First-principles data

An O atom (bonded to 1 In and 3 Ga; 2.75 Å from the defect) at an O vacancy (charge +2; the missing O was bonded to 1 In and 2 Ga; nearest metals In at 2.4 Å, Ga at 2.5 Å, Ga at 2.6 Å, Ga at 2.8 Å and Ga at 3.2 Å) in indium gallium oxide (amorphous, 1 In per 2 Ga) was studied in LAK on r2SCAN geometries (remark: such values missed their lab check; a learned potential made the glass; includes a lasting rearrangement of the glass), where its oxygen-17 quadrupolar coupling C_Q equals 3.62 MHz.
Within LAK on r2SCAN geometries, an O atom (bonded to 2 Ga and 1 Zn; 3.64 Å from the defect) at an O vacancy (charge +2; the missing O was bonded to 2 Ga and 1 Zn; nearest metals Ga at 2.3 Å, Zn at 2.3 Å, Ga at 2.4 Å, Ga at 3.1 Å and Ga at 3.4 Å) in amorphous Ga-Zn oxide (Ga:Zn = 2:1) (remark: such values missed their lab check; a learned potential made the glass) is found to have an oxygen-17 quadrupolar coupling C_Q of 5.09 MHz.
Within LAK on r2SCAN geometries, an O atom (bonded to 3 Ga and 1 Zn; 3.99 Å from the defect) at an O vacancy holding two H (charge +2; as one H on metal and a hydroxyl; the missing O was bonded to 2 Ga and 1 Zn; nearest metals Ga at 1.8 Å, Ga at 2.1 Å, Zn at 2.5 Å, Ga at 2.9 Å and Ga at 3.1 Å) in gallium zinc oxide (amorphous, 5 Ga per 1 Zn) (remark: such values missed their lab check; a learned potential made the glass) is found to have an oxygen-17 quadrupolar coupling C_Q of -2.45 MHz.
An O atom (bonded to 2 In and 1 Ga; to 3 In and 1 Ga without the defect; 1.70 Å from the defect) at interstitial H (charge -1; as a hydroxyl; nearest metals In at 2.6 Å, In at 2.6 Å, In at 2.6 Å, Ga at 2.8 Å and In at 2.9 Å) in indium gallium oxide (amorphous, 2 In per 1 Ga) was studied in LAK on r2SCAN geometries (remark: such values missed their lab check; a learned potential made the glass; it may ionize in a larger cell; metals trap two of the electrons, and in HSE06 such forms are almost never as stable as charge +1), where its oxygen-17 quadrupolar coupling C_Q equals 3.43 MHz.
Within LAK on r2SCAN geometries, an O atom (bonded to 4 In at 2.10 to 2.49 Å) (the higher in coupling of 2 such) in amorphous In2O3 (defect-free, quenched sample 6) (remark: such values missed their lab check; a learned potential made the glass) is found to have an oxygen-17 quadrupolar coupling C_Q of 3.14 MHz.
An O atom (bonded to 2 Ga at 1.76 to 1.81 Å) in a-In–Ga–Zn–O with cation ratio In:Ga:Zn = 1:4:1 (quenched, defect-free, sample ID 7) was studied in r2SCAN with semicore states (remark: such values missed their lab check; a learned potential made the glass), where its oxygen-17 quadrupolar coupling C_Q equals 4.58 MHz.
Within r2SCAN, an O atom (bonded to 1 In and 2 Ga; 3.83 Å from the defect) (the lower in coupling of 2 such) at an O vacancy holding one H (charge +1; as H on metal; the missing O was bonded to 1 In, 1 Ga and 1 Zn; nearest metals Ga at 1.8 Å, In at 2.1 Å, Zn at 2.3 Å, Ga at 3.1 Å and In at 3.7 Å) in amorphous In-Ga-Zn oxide (In:Ga:Zn = 3:2:1) (remark: such values missed their lab check; a learned potential made the glass) is found to have an oxygen-17 quadrupolar coupling C_Q of 5.10 MHz and an electric field gradient asymmetry parameter of 0.18.
Within LAK on r2SCAN geometries, an O atom (bonded to 2 Ga and 2 Zn; 3.75 Å from the defect) at interstitial H (charge +1; as a hydroxyl; nearest metals Ga at 2.3 Å, Zn at 2.4 Å, Zn at 2.5 Å, Ga at 2.7 Å and Ga at 2.8 Å) in gallium zinc oxide (amorphous, 1 Ga per 1 Zn) (remark: such values missed their lab check; a learned potential made the glass; the sign means little, as η is near 1) is found to have an oxygen-17 quadrupolar coupling C_Q of -3.46 MHz.
An O atom (bonded to 3 In and 1 Zn; 3.27 Å from the defect) at interstitial H (charge -1; as a hydroxyl; nearest metals Zn at 2.6 Å, Zn at 2.6 Å, In at 2.6 Å, In at 2.8 Å and In at 2.8 Å) in a-In–Ga–Zn–O with cation ratio In:Ga:Zn = 2:1:3 was studied in LAK on r2SCAN geometries (remark: such values missed their lab check; a learned potential made the glass; it may ionize in a larger cell; metals trap two of the electrons, and in HSE06 such forms are almost never as stable as charge +1; includes a lasting rearrangement of the glass), where its oxygen-17 quadrupolar coupling C_Q equals 2.93 MHz.
An O atom (bonded to 1 In, 1 Ga and 2 Zn at 1.87 to 2.15 Å) in amorphous In-Ga-Zn oxide (In:Ga:Zn = 1:3:6) (defect-free, quenched sample 8) was studied in r2SCAN with semicore states (remark: such values missed their lab check; a learned potential made the glass), where its oxygen-17 quadrupolar coupling C_Q equals 2.57 MHz.
An O atom (bonded to 1 Ga and 2 Zn; 3.56 Å from the defect) at an O vacancy holding two H (charge +2; as one H on metal and a hydroxyl; the missing O was bonded to 1 Ga and 3 Zn; nearest metals Zn at 1.7 Å, Zn at 2.0 Å, Zn at 2.9 Å, Ga at 3.0 Å and Zn at 3.1 Å) in amorphous Ga-Zn oxide (Ga:Zn = 1:2) was studied in LAK on r2SCAN geometries (remark: such values missed their lab check; a learned potential made the glass; includes a lasting rearrangement of the glass), where its oxygen-17 quadrupolar coupling C_Q equals 3.47 MHz.
An O atom (bonded to 3 In and 1 Zn; 2.91 Å from the defect) at interstitial H (charge +1; as a hydroxyl; nearest metals Zn at 2.4 Å, Zn at 2.5 Å, Zn at 2.5 Å, In at 2.6 Å and In at 2.7 Å) in a-In–Ga–Zn–O with cation ratio In:Ga:Zn = 5:1:3 was studied in LAK on r2SCAN geometries (remark: such values missed their lab check; a learned potential made the glass; the structure isn't a minimum in HSE06; includes a lasting rearrangement of the glass), where its oxygen-17 quadrupolar coupling C_Q equals 3.86 MHz.
An O atom (bonded to 2 In and 2 Zn; 3.69 Å from the defect) at interstitial H (charge +1; as a hydroxyl; nearest metals Zn at 2.4 Å, Ga at 2.4 Å, Zn at 2.6 Å, In at 2.7 Å and Ga at 3.3 Å) in a-In–Ga–Zn–O with cation ratio In:Ga:Zn = 1:1:4 was studied in HSE06 on r2SCAN geometries (remark: such values missed their lab check; a learned potential made the glass; includes a lasting rearrangement of the glass), where its oxygen-17 quadrupolar coupling C_Q equals -2.05 MHz.
Within HSE06 on r2SCAN geometries, an O atom (bonded to 4 Zn; 2.96 Å from the defect) at interstitial H (charge +1; as a hydroxyl; nearest metals Zn at 2.3 Å, Zn at 2.5 Å, In at 2.8 Å, In at 2.8 Å and In at 3.0 Å) in amorphous In-Zn oxide (In:Zn = 1:3) (remark: such values missed their lab check; a learned potential made the glass; includes a lasting rearrangement of the glass) is found to have an oxygen-17 quadrupolar coupling C_Q of -2.76 MHz.
Within r2SCAN, an O atom (bonded to 2 In and 2 Zn; 2.97 Å from the defect) at an O vacancy with one H 2.2 Å away (charge -1; as H on metal; the missing O was bonded to 2 In and 1 Zn; the metals nearest to the vacant site are In at 1.6 Å, Zn at 1.7 Å, In at 2.4 Å, Ga at 3.3 Å and In at 3.5 Å) in a-In–Ga–Zn–O with cation ratio In:Ga:Zn = 3:1:1 (remark: such values missed their lab check; a learned potential made the glass; it may ionize in a larger cell; metals trap two of the electrons, and in HSE06 such forms are almost never as stable as charge +1) is found to have an oxygen-17 quadrupolar coupling C_Q of 2.65 MHz and an electric field gradient asymmetry parameter of 0.79.
Within HSE06 on r2SCAN geometries, an O atom (bonded to 1 In and 3 Zn; 2.64 Å from the defect) at an O vacancy with one H 2.9 Å away (charge -1; as H on metal; the missing O was bonded to 1 In and 3 Zn; the metals nearest to the vacant site are Zn at 1.5 Å, Zn at 1.6 Å, Zn at 1.9 Å, In at 2.7 Å and In at 2.9 Å) in amorphous In-Zn oxide (In:Zn = 1:2) (remark: such values missed their lab check; a learned potential made the glass; metals trap two of the electrons, and in HSE06 such forms are almost never as stable as charge +1) is found to have an oxygen-17 quadrupolar coupling C_Q of 3.38 MHz.